Calculated properties

zinc metasilicate (ZnSiO₃) (Imm2)
functional: PBE
maximum distance from Zn to its first-shell neighbors: 2.048 angstrom

PbHgSeTe (Pmm2)
functional: PBE
minimum optical phonon frequency ω_min at the Γ point (imaginary modes negative): 13.85 cm-1